DFT results

We ran ωB97M-V/SMD//B3LYP-D4 on the aqueous PO(OH)2-OSi(OH)3 + H3O⁺ reaction (acid hydrolysis of the P–O bond, cluster model of phosphosilicate glass) (3 further explicit waters, etchant at 1 mol/L, associative path) (remark: this method missed its lab check; probably too high, as the hydronium must stay beside the bond) and found that its Eel(reactant complex) − Eel(separated reactants) is -66.9 kJ/mol, its electronic energy of TS1 (P–O bond formation and H transfer) relative to the separated reactants is 32.2 kJ/mol, its electronic energy of INT (adduct) relative to infinitely separated reactants is 26.4 kJ/mol, its TS2 electronic energy referenced to the free reactants (P-O bond-breaking step involving 2 H transfers) is 49.1 kJ/mol and its relative electronic energy of the product complex (separated reactants set to zero) is -59.2 kJ/mol.

When a (153)-oriented surface of N1 Ti1 (Fm-3m) (unreconstructed, vicinal to N-ended (111), second lowest-energy edge termination in PBEsol at midway chemical potentials, whose least coordinated atom is N with 2 neighbours, stoichiometric) is calculated with LDA on rescaled PBEsol geometries (remark: not checked against measurements), the E_vac − EF is 6.20 eV. In experiments on N1 Ti1 (Fm-3m), the work function is 4.6 eV.

We ran PBEsol on the [-12-10]-oriented step edge, as found on vicinal surfaces inclined toward (0001), on the (10-11) face of Ru (P63/mmc) (unreconstructed, terrace ending in a close pair of planes, one layer high, from the vicinal (10-12) surface with terraces 6.0 Å wide, lowest-energy edge termination in PBEsol, whose least coordinated atom is Ru with 7 neighbours, for the Ru atom with 10 neighbours within 3.15 Å) and found that its atomic shift from the bulk-truncated position perpendicular to the vicinal plane (positive toward the vacuum) is 0.01 angstrom, its average bond length change relative to bulk is -0.6 % and its εd − EF (occupied states only) is -2.94 eV.

We ran RPBE//rev-vdW-DF2 on Ir1 P2 (P21/c) (remark: not checked against measurements) and found that its formation energy (from solid Ir and black phosphorus) is -0.73 eV per atom.

We ran ωB97M-V//r2SCAN+rVV10 on the ligand transfer F* + Al(CH3)3 → CH3* + AlF(CH3)2, which hands CH3 to a top Al atom (originally bonded to 3 O and 3 F) on fluorinated α-phase Al2O3(0001) with 15.3 F per square nanometre (1.37 nm² cell) (remark: not checked against measurements) and found that its adsorption energy before reaction (negative if bound) is -0.43 eV and its reaction energy with the surface in its lowest-energy configuration found, separated reactants to separated products is 0.79 eV.

We ran ωB97M-V//ωB97X-D3(BJ) on gaseous AlMe(NH2)2 (name: diamido(methyl)aluminium) and found that its IE_v is 9.24 eV.

When SiCl2 adsorbed on hydroxylated anatase TiO2(001) with 4.7 × 10¹⁴ terminal OH per cm² (coverage 0.78 per nm², intact) is calculated with r2SCAN+rVV10 (remark: the gap nearly closes, so it's sensitive to the cell and method; the real surface's reconstruction is left out; a bond of the surface opens), the net QTAIM charge of the adsorbate is 1.64 e and the vacuum-level change caused by the adsorbate is -0.75 eV.

We ran r2SCAN on HSE06 geometries on Pt incorporated on the Zn sublattice in O1 Zn1 (charge +2, spin 1, about C3v symmetry, nucleus: Zn with 4 O at 1.94 to 2.02 Å, 3.36 Å from the atom with the most spin, mean of 6 alike) (remark: the ground state is unsure; the isotropic part lacks core polarization) and found that its isotropic hyperfine coupling constant of ⁶⁷Zn is -1.31 MHz and its Zn-67 anisotropic HFCC A_dip (A∥ = A_iso + 2A_dip) is 0.80 MHz.

We ran r2SCAN+rVV10 on antimony-doped Hf0.5Zr0.5O2 in the polar Pca2_1 phase, Sb on 12.5% of cation sites with compensating V_O on 3.12% of O sites (stress-free, one quasi-random Hf14Zr14Sb4O62 cell, uniform polarization reversal with the polar and spacer layers swapping roles) (remark: this method missed its lab check; real films switch at far lower fields) and found that its ideal coercive field from the steepest point of the switching energy profile, forward is 11.1 MV/cm and its intrinsic coercive field from max. dE/dP along the path, backward switching is 5.6 MV/cm.

When the reaction O-H* + O-Hf(OH)3* → (O)2Hf(OH)2* + H2O (condensation; following O-H* + HfCl4 → O-HfCl3* + HCl and then O-HfCl3* + H2O → O-HfCl2(OH)* + HCl and then O-HfCl2(OH)* + H2O → O-HfCl(OH)2* + HCl and then O-HfCl(OH)2* + H2O → O-Hf(OH)3* + HCl; the grafted Hf is bonded to two O and one OH of the surface) on monoclinic HfO2(-111) ALD starting surface with 2.3 terminal hydroxyls and 2.3 bridging hydroxyls (OH) per nm² (1.31 nm² cell) is calculated with r2SCAN+rVV10, the ZPE correction to the barrier is -0.09 eV and the change in the reaction energy on including ZPE, with the products fully separated is -0.11 eV.

When the gas-phase dissociative electron attachment e⁻ + SiMeF2 → SiMeF⁻ + F is calculated with CCSD(T)//ωB97X-D3(BJ) (remark: not checked against measurements), the reaction threshold energy from thermochemistry at 0 K is 4.81 eV.

When the O impurity in a Σ5(001) twist boundary of FCC Cu (1.56 solute atoms per nm²) is calculated with r2SCAN (remark: this method missed its lab check), the energy change on moving the solute from its most stable bulk Cu site to the most stable segregation site (negative if bound) is -0.85 eV.

When W interstitial inside the layer of free-standing monolayer 2H-WS2 is calculated with HSE06 (remark: the same atoms are lower as another defect; not checked against measurements), the uncharged-defect formation energy (μ_W from bulk bcc W) is 5.90 eV, the neutral-state formation energy at the W-rich chemical potential limit is 5.90 eV and the neutral-state formation energy at the S-rich chemical potential limit is 8.65 eV.

We ran optB86b-vdW on a 5-layer stack of BN in Ab Bc Ab Bc Ca stacking (sites lettered from the bottom, anions in capitals) (remark: not checked against measurements) and found that its V_2 − V_1 (mean electrostatic potential at each layer's atoms, layers numbered from the bottom) is 156.8 mV, its V_3 − V_2 (mean electrostatic potential at each layer's atoms, layers numbered from the bottom) is -133.2 mV, its V_4 − V_3 (mean electrostatic potential at each layer's atoms, layers numbered from the bottom) is 139.4 mV and its V_5 − V_4 (mean electrostatic potential at each layer's atoms, layers numbered from the bottom) is 117.8 mV.

When zinc-doped Hf0.5Zr0.5O2 in the polar Pca2_1 phase, Zn on 3.12% of cation sites with compensating V_O on 1.56% of O sites (stress-free, one quasi-random Zr16Hf15ZnO63 cell) is calculated with PBEsol (remark: not checked against measurements), the Hill average of the bulk modulus, KH is 204 GPa and the arithmetic mean of the Voigt and Reuss shear moduli is 100 GPa.

When interstitial Au in diamond cubic Si (Fd-3m) (in the lowest form on its migration path) is calculated with r2SCAN (remark: this method missed its lab check), the charge-state +1 relaxation volume, Fermi level pinned to the valence band edge is 18.6 Å3 and the relaxation volume in charge state +1 with the Fermi level at the conduction band minimum is 15.8 Å3.